r²SCAN gives monoclinic Be2Si2As3P (C2) a mass per unit volume of 3.73 g/cm^3, a decomposition energy (negative if stable) of 4 meV per atom and a cohesive energy E_c of 3.95 eV/atom. r²SCANh gives triclinic Al7In8Cu16AsSe16S16 (P1) a mass per unit volume of 4.80 g/cm^3 and a decomposition energy (negative if stable) of 54 meV per atom. r²SCAN gives alpha-MnAs a mass per unit volume of 6.20 g/cm^3, a decomposition energy (negative if stable) of -66 meV per atom, a cohesive energy E_c of 3.49 eV/atom and a D(E_F) of 0.40 per eV per atom. In the lab, it shows a density of 6.18 g/cm³. r²SCAN+D4 gives rhombohedral Bi2GeSe4 (R-3m) a mass per unit volume of 6.98 g/cm^3 and a decomposition energy (negative if stable) of 28 meV per atom. r²SCAN gives monoclinic Al12Ta36BC11 (P2/m) (spin-unpolarized) a mass per unit volume of 13.04 g/cm^3, a cohesive energy E_c of 7.50 eV/atom and a D(E_F) of 0.362 per eV per atom. r²SCAN+rVV10 gives SnCoNb half-Heusler a mass per unit volume of 8.69 g/cm^3, a decomposition energy (negative if stable) of -143 meV per atom and a cohesive energy E_c of 5.35 eV/atom. Experiment gives it a density of 8.54 g/cm³ (MgAgAs type, X-ray density). r²SCAN+rVV10 gives Ge3SiTe4 (Pmn21) a mass per unit volume of 5.96 g/cm^3, a decomposition energy (negative if stable) of 110 meV per atom and a cohesive energy E_c of 3.32 eV/atom. r²SCAN gives tetragonal BeCo5Ti2B2 (P4/mbm) a mass per unit volume of 7.08 g/cm^3, a decomposition energy (negative if stable) of 7 meV per atom, a cohesive energy E_c of 5.38 eV/atom and a D(E_F) of 0.33 per eV per atom. r²SCAN predicts that D022 Al3Nb has a mass per unit volume of 4.58 g/cm^3, a cohesive energy E_c of 4.78 eV/atom and a D(E_F) of 0.132 per eV per atom. In the lab, Al3Nb (DO22, I4/mmm) shows a density of 4.5 g/cm³ (approximate). r²SCAN gives hexagonal GaAsO2 (P63/mmc) a mass per unit volume of 6.11 g/cm^3, a decomposition energy (negative if stable) of 194 meV per atom, a cohesive energy E_c of 4.22 eV/atom and a D(E_F) of 0.11 per eV per atom. r²SCAN+rVV10 gives Ag2SiTe3 (Cmc21) a mass per unit volume of 5.80 g/cm^3, a decomposition energy (negative if stable) of 22 meV per atom and a cohesive energy E_c of 3.17 eV/atom. GGA-PBEsol gives α-AuTi a mass per unit volume of 12.37 g/cm^3, a decomposition energy (negative if stable) of -10 meV per atom and a D(E_F) of 0.51 per eV per atom. LDA predicts that monoclinic Zr6GaN3 (P21/m) has a mass per unit volume of 7.18 g/cm^3, a decomposition energy (negative if stable) of 88 meV per atom and a D(E_F) of 0.65 per eV per atom. r²SCAN predicts that tetragonal CaB2C2 (I4/mcm) has a mass per unit volume of 2.70 g/cm^3, a decomposition energy (negative if stable) of -71 meV per atom and a cohesive energy E_c of 6.37 eV/atom. r²SCAN gives Ti2NbO6 (Cmmm) a mass per unit volume of 4.80 g/cm^3, a decomposition energy (negative if stable) of 12 meV per atom, a cohesive energy E_c of 6.79 eV/atom and a D(E_F) of 0.27 per eV per atom. r²SCAN predicts that orthorhombic Pd2Y5Te2 (Cmcm) has a mass per unit volume of 6.42 g/cm^3, a decomposition energy (negative if stable) of 36 meV per atom, a cohesive energy E_c of 4.78 eV/atom and a D(E_F) of 0.87 per eV per atom. r²SCAN+D4 predicts that trigonal HgSb4Te7 (P-3m1) has a mass per unit volume of 6.81 g/cm^3 and a decomposition energy (negative if stable) of 18 meV per atom. r²SCAN predicts that triclinic Cd2P2O7 (P-1) has a mass per unit volume of 4.93 g/cm^3, a decomposition energy (negative if stable) of -30 meV per atom and a cohesive energy E_c of 4.75 eV/atom. As measured, it has a density of 4.965 g/cm³. r²SCAN+rVV10 predicts that Zn2TeSe (R3m) has a mass per unit volume of 5.55 g/cm^3, a decomposition energy (negative if stable) of 31 meV per atom and a cohesive energy E_c of 2.79 eV/atom. r²SCAN predicts that hexagonal Hg3Na (P63/mmc) has a mass per unit volume of 10.63 g/cm^3, a decomposition energy (negative if stable) of -7 meV per atom, a cohesive energy E_c of 0.84 eV/atom and a D(E_F) of 0.30 per eV per atom. r²SCAN predicts that Bi12AlO20 (I23) has a mass per unit volume of 9.19 g/cm^3, a decomposition energy (negative if stable) of 31 meV per atom, a cohesive energy E_c of 4.06 eV/atom and a D(E_F) of 0.38 per eV per atom. r²SCAN predicts that orthorhombic Ta3ZrN6 (Pmc21) has a mass per unit volume of 11.65 g/cm^3, a decomposition energy (negative if stable) of 56 meV per atom, a cohesive energy E_c of 7.18 eV/atom and a D(E_F) of 0.13 per eV per atom. r²SCAN predicts that hexagonal Ga3Ti7Hf3Sb3 (P-62m) has a mass per unit volume of 8.17 g/cm^3, a decomposition energy (negative if stable) of 45 meV per atom, a cohesive energy E_c of 4.81 eV/atom and a D(E_F) of 0.52 per eV per atom. r²SCAN gives orthorhombic AuPd3Mg2 (Cmmm) a mass per unit volume of 9.91 g/cm^3, a decomposition energy (negative if stable) of -1 meV per atom, a cohesive energy E_c of 3.80 eV/atom and a D(E_F) of 0.24 per eV per atom. r²SCAN+rVV10 gives orthorhombic InBaP (Pnma) a mass per unit volume of 5.24 g/cm^3, a decomposition energy (negative if stable) of -17 meV per atom, a cohesive energy E_c of 3.77 eV/atom and a D(E_F) of 0.05 per eV per atom. r²SCAN gives Zr2Ta3Ge4 (Pnma) a mass per unit volume of 10.78 g/cm^3, a decomposition energy (negative if stable) of -52 meV per atom, a cohesive energy E_c of 6.32 eV/atom and a D(E_F) of 0.40 per eV per atom. r²SCAN+rVV10 gives tetragonal Be2TeSe (P-4m2) a mass per unit volume of 4.74 g/cm^3, a decomposition energy (negative if stable) of 42 meV per atom and a cohesive energy E_c of 3.91 eV/atom. r²SCAN predicts that 3C-SiC (F-43m) has a mass per unit volume of 3.22 g/cm^3 and a cohesive energy E_c of 6.44 eV/atom. Experimentally, it has a density of 3.22 g/cm³ (β, face-centered cubic, X-ray density) and a cohesive energy of 6.34 eV per atom (β (cubic)). r²SCAN gives orthorhombic Mn4Zr3Si4 (Immm) a mass per unit volume of 5.87 g/cm^3, a decomposition energy (negative if stable) of 33 meV per atom, a cohesive energy E_c of 5.09 eV/atom and a D(E_F) of 0.40 per eV per atom. GGA-PBEsol predicts that rhombohedral Nb6Sr7O21 (R-3) has a mass per unit volume of 5.62 g/cm^3, a decomposition energy (negative if stable) of -2 meV per atom and a D(E_F) of 0.11 per eV per atom. r²SCAN predicts that LiBiBr4 (P2/c) has a mass per unit volume of 4.87 g/cm^3, a decomposition energy (negative if stable) of 28 meV per atom and a cohesive energy E_c of 2.64 eV/atom. r²SCAN predicts that orthorhombic Al18Hf36N18S (Amm2) (spin-unpolarized) has a mass per unit volume of 10.60 g/cm^3, a cohesive energy E_c of 6.39 eV/atom and a D(E_F) of 0.286 per eV per atom.